DFT results

transition-state theory on optB88-vdW//r2SCAN+rVV10 (no better than guessing on published processes) predicts that the initial uptake of bis(ethylcyclopentadienyl)ruthenium after the inhibitor butylphosphonic acid (100 Pa; a full layer wherever it stays) on TiN(111), with a full layer of O in the places of the next N, and H on one O in three versus methylated amorphous SiO2 (a model of SiOCH), with 2.8 Si-CH3 and 1.4 OH per nm² (precursor at 10 Pa) (remark: r2SCAN+rVV10 missed its lab check on sticking probabilities; first steps on ideal surfaces, not a film's selectivity; one patch of a glass that a learned potential made; the slab may have a lower form; this approach missed its lab check on selectivity; uptake on oxidised TiN is rough) has a log₁₀ of the uptake-rate ratio of oxidized TiN to SiOCH at 250 °C of 1.4 and a log₁₀ of the uptake-rate ratio of oxidized TiN to SiOCH at 350 °C of 1.2.